Calculated properties

| Crystal | Symmetry | Case | Theory | Remark | Result |
|---|---|---|---|---|---|
| C₁₈Br₂F₁₀N₂S₂ | P2₁/c, monoclinic | 4 GPa | HSE06+D3 | - | theoretical minimum vertical band gap 2.756 eV |
| MgPt2Ni | P4/mmm | no spin | LDA | doubtful: it includes the strain energy of another functional's geometry | ΔE relative to the ferromagnetic (FM) start -3.95 meV per Ni atom |
| Ru₂Te | P6₃/mmc, hexagonal | - | PBEsol | - | mean density of states in a window of roughly ±0.2 eV centred on E_F 0.948 states/eV per atom; G_Hill 53.60 GPa; VRH Young's modulus 147.2 GPa; elastic stiffness constant C11 277.1 GPa; elastic stiffness constant C12 197.4 GPa; elastic stiffness constant C13 142.8 GPa |
| In8Sb2AsP3 | Pm | - | PBEsol | - | Debye temperature from elastic constants 229.3 K |
| Ag2InSeS2 | Cc | - | WC | doubtful: the average over energy may be far from the value at the Fermi level itself, and can even change the other way | mean density of states in a window of roughly ±0.4 eV centred on E_F 0.486 states/eV per atom |
| C20H20F6O4PS12 | P-1 | at 0.5 GPa | rVV10 | - | lowest optical-branch frequency at the BZ center (negative for an imaginary mode) 37.42 cm⁻¹ |
| BeP2 | P21/c | -0.5% biaxial strain in the (010) plane | r²SCAN | - | volume per atom 16.1 Å³ per atom |
| SbB₃N₄ | Cm, monoclinic | - | PBEsol | - | mean density of states in a window of roughly ±0.2 eV centred on E_F 0.156 states/eV per atom |
| ordered GaSe₀.₅S₀.₅ | R3m, rhombohedral | +2% biaxial strain parallel to (0001) | LDA | - | lowest optical-branch frequency at the BZ center (negative for an imaginary mode) 64.02 cm⁻¹ |
| CaMnAu2 | Fm-3m | - | SevenNet-l3i5 (machine-learned potential) | without LO-TO splitting | highest-frequency Γ mode without LO–TO splitting 192 cm⁻¹ |
| Sc3Au2Si4 | C2/m | - | SevenNet-l3i5 (machine-learned potential) | - | formation energy from the elements -0.66 eV per atom |
| BaMnWO6 | P312 | - | PBEsol | - | formation energy from the elements -2.37 eV per atom |
| Ba₄SiCl₄ | C2/m, monoclinic | - | HSE06 | - | theoretical minimum vertical band gap 0.789 eV |
| Mn₂Fe₂Pd₃ | Imm2, orthorhombic | - | MACE-MPA-0 (machine-learned potential) | without LO-TO splitting | highest-frequency Γ mode without LO–TO splitting 210 cm⁻¹ |
| TiFeN | P4/nmm, tetragonal | collinear uudd ordering | AM05 | - | theoretical energy gap 0.00 eV |
| IrCo₅ | P6̄2m, hexagonal | - | LDA | - | magnetic moment 1.09 Bohr magnetons per atom |
| LuRu | Pm-3m | - | LDA | - | mean density of states in a window of roughly ±0.2 eV centred on E_F 1.002 states/eV per atom; mean carrier speed at the Fermi energy 5.092 10⁵ m/s |
| CoFeAs | F4̄3m, cubic | - | PBEsol | - | mean density of states in a window of roughly ±0.2 eV centred on E_F 1.208 states/eV per atom; mean carrier speed at the Fermi energy 2.689 10⁵ m/s; spin polarization P close to the Fermi level -60.29 %; largest atomic spin magnetic moment 1.171 μB |
| SrPb5Te6 | C2/m | - | PBEsol | - | average electron effective mass 0.15 m₀ |
| Ba₂Ag₄InSi₃ | P4̄m2, tetragonal | - | PET-OMAD-S (machine-learned potential) | - | formation energy from the elements -0.23 eV per atom |
| La₄Se₃ | R3̄m, rhombohedral | - | r²SCAN+rVV10 | - | volume per atom 31.1 Å³ per atom |
| Hf2Nb2WC5 | R3m | at 6 GPa | TM | - | mean density of states in a window of roughly ±0.4 eV centred on E_F 0.286 states/eV per atom |
| Hf₃Fe | P4/mmm, tetragonal | - | r²SCAN | - | calculated density 13.00 g/cm3; mean nearest-neighbour distance 2.829 angstrom; length of lattice vector a 3.204 angstrom; c 7.357 angstrom; shortest Fe nearest-neighbor distance 2.730 angstrom |
| Pt₄MgGa₅ | Cm, monoclinic | under uniaxial strain of -1% in the [001] direction | r²SCAN | - | mean density of states in a window of roughly ±0.2 eV centred on E_F 0.240 states/eV per atom; strain-induced change in total energy 0.710 meV atom⁻¹; longitudinal stress in uniaxial tension (+) or compression (−) -1.286 GPa |
| BaTa2Se2S4 | Cm | at 2 GPa | evGW0@r²SCAN | - | theoretical minimum vertical band gap 2.088 eV |
| HfTe2 | P63mc | +1.6% biaxial strain in the (0001) plane | HSE12 | - | theoretical minimum vertical band gap 1.339 eV |
| Ag3CuIn2 | Amm2 | - | AM05 | doubtful: it includes the strain energy of another functional's geometry | formation energy from the elements 0.00 eV per atom |
| Ti₄Ir₃ | R3̄, rhombohedral | - | HSE06 | - | theoretical energy gap 0.00 eV |
| Pb₃SnSeSTe₂ | Cm, monoclinic | - | PBEsol | - | volume per atom 29.6 Å³ per atom |
| Ca₂Pd₂Zn | Immm, orthorhombic | - | HSE06 | - | theoretical energy gap 0.00 eV |
| Pt₂NiCuAl₆ | Amm2, orthorhombic | - | EAM (force field) | - | volume per atom 15.1 Å³ per atom |
| CaCoS₂O₈ | C2/m, monoclinic | +1% axial strain along [100] at fixed cross-section | PBEsol | - | theoretical energy gap 0.33 eV |